r²SCAN gives rhombohedral Cu2PtSr [R3m] a Vzz(Pt) of 27.0 ×10²¹ V/m² and a ηQ(Pt) of 0.00.
r2SCAN + SOC predicts that tetragonal Be4CdTe5 [I-4m2] has an undoped conductivity σ along lattice vector c divided by scattering time τ at 900 K of 2.3e-05 ×10¹⁸ per Ω m s.
r²SCAN gives Ir-193 Mossbauer data on monoclinic CuIrRh4 [C2/m] a Mössbauer quadrupole splitting of iridium of 0.62 mm/s, a Vzz(Ir) of 3.99 ×10²¹ V/m² and a ηQ(Ir) of 0.05.
r²SCAN predicts that tetragonal Ga4AuPt3Ba2 [P-4m2] has a magnitude of the Au quadrupole coupling constant of 308 MHz and a position of the highest-frequency peak in the gold NQR spectrum of 154 MHz.
r2SCAN+rVV10 shifted to the HSE06 gap gives monoclinic Pd3AgCl8 [C2/m] a refractive index n (λ = 589 nm) of 1.62.
r²SCAN predicts that Hf2Pd2Au [Cmcm] has a Vzz(Hf) of 6.33 ×10²¹ V/m².
r²SCAN gives the 193Ir Mössbauer spectrum of DyIr2Si2 [I4/mmm] a Mössbauer quadrupole splitting of iridium of -0.40 mm/s, a Vzz(Ir) of -2.62 ×10²¹ V/m² and a ηQ(Ir) of 0.00.
r2SCAN shifted to the HSE06 gap gives rhombohedral Ba7BiB6O18 [R-3] an optical birefringence at 589 nm of 0.077 and an energy at which direct absorption first reaches 1 per micrometre of 1.15 eV.
r²SCAN gives rhombohedral SnP3 [R-3m] an energy above the hull (EAH) of 12 meV atom⁻¹.
r²SCAN predicts that Ti3GeO8 [C222] has an rms vibrational amplitude of Ti in the a direction at 298 K of 0.063 Å, a Ti rms displacement from equilibrium along b, ⟨u_b²⟩^(1/2), at 298 K of 0.062 Å, an rms thermal displacement of Ti atoms parallel to c at 298 K of 0.063 Å, an rms vibrational amplitude of Ge in the a direction at 298 K of 0.059 Å, a Ge rms displacement from equilibrium along b, ⟨u_b²⟩^(1/2), at 298 K of 0.058 Å and an rms thermal displacement of Ge atoms parallel to c at 298 K of 0.059 Å.
r2SCAN+U shifted to the HSE06 gap predicts that Fe17O18 [P-1] has an α_direct at λ = 589 nm of 5.2 per μm.
r²SCAN gives triclinic Na6OsO8 [P-1] a total magnetic moment per atom of 0.00 μ_B/atom.
HSE06 + SOC gives trigonal Ge2Sb2S5 [P-3m1] an intrinsic S at T = 300 K (DOS scattering model) of 28 μV/K, an intrinsic S at T = 600 K (DOS scattering model) of 13 μV/K and an intrinsic S at T = 900 K (DOS scattering model) of 7 μV/K.
r²SCAN gives monoclinic Cu2P3O10 [P21/m] an elastic tensor component C46 of 5.6 GPa.
r²SCAN gives tetragonal La3Si6N11 [P4bm] a ferroelectric switching barrier (upper bound) of 290 meV atom⁻¹, a potential-well depth of the polar phase (upper limit) of 290 meV atom⁻¹ and an ideal polarisation reversal field (upper limit) of 51.3 MV/cm.
r²SCAN predicts that amorphous Sc0.9Ca0.1O1.45 deposited on GaN (remark: a learned potential made the glass) has an insulator density of 3.624 g/cm^3 and an ion-clamped dielectric constant of the insulator of 4.092.